DFT results

1. dissociative ionization of gaseous RuCl2(NH2) by electron impact to give RuCl2 + NH2⁺ + 2 e⁻: PBE0-D3(BJ)//ωB97X-D3(BJ) (remark: not checked against measurements) thermochemical threshold energy at 0 K 13.27 eV
2. SiH3O⁻ formation from SiCl(OSiH3) by gas-phase DEA with loss of neutral SiCl: ωB97M-V//ωB97X-D3(BJ) (remark: not checked against measurements) thermochemical threshold energy at 0 K 2.35 eV
3. dissociative attachment process e + GeOF → O⁻ + GeF in the gas phase: ωB97M-V//ωB97X-D3(BJ) (remark: not checked against measurements) thermochemical threshold energy at 0 K 2.47 eV
4. gas-phase dissociative electron attachment e⁻ + Zn(CH2SiMe3)Cl → Zn(CH2SiMe3)⁻ + Cl: r2SCAN-D4//ωB97X-D3(BJ) (remark: not checked against measurements) thermochemical threshold energy at 0 K 3.64 eV